With ωB97M-V//ωB97X-D3(BJ), we obtain for gaseous IrOBr (name: bromooxoiridium) a spin degeneracy of the electronic ground state of 1.